Simulation summary

crystal	system	theory	remark	result
rearranged form of bare monoclinic HfO2(001), then modified (added HCl: 11.4 per nm²)	recoil ejection of H2O from the surface, COM kick to H$_2$O along the outward normal, 1 O-Hf bond to slab, group's O at depth 2.31 Å from topmost atom, A$_{cell}$ = 1.06 nm², T = 0 K	r²SCAN	on a coarse k-mesh that may miss the band edges	calculated bandgap (E$_g$) of the slab model before recoil momentum is imparted 4.28 eV
amorphous SiO$_2$ surface carrying 4.1 × 10¹⁴ OH/cm²	band of the Si-O stretch of O bonded to Ru and Si (the higher in wavenumber of 2 such; one mode per cell) at the reacting site after the step O-H* + O-Ru(C5H5)* → (O)2Ru* + CpH (earlier: RuCp2 binds at O-H and loses Cp as CpH), cell area 1.5 nm²	r2SCAN+rVV10	such values missed their lab check in r2SCAN+rVV10; one small patch, and a learned potential made the glass; the product may have lower forms	band position (harmonic approximation) 1036 cm^-1; harmonic wavenumber after deuteration (H → D) 1037 cm^-1